DFT results

Crystal & Space group & Method & B$_0$ [GPa] \\
\hline
monoclinic lithium tin lead selenide Li$_2$SnPbSe$_3$ & Cm, #8 & DFT-PBEsol & 25 \\
Mg3CdZn2O6 & P3m1 & DFT-PBEsol & 122 \\
hexagonal intermetallic Mg$_3$Ir$_2$RhSn$_3$ & P-62m, #189 & DFT-PBEsol & 120 \\
TiPtCu & P4/nmm & MACE-MPA-0 (machine-learned potential) & 167 \\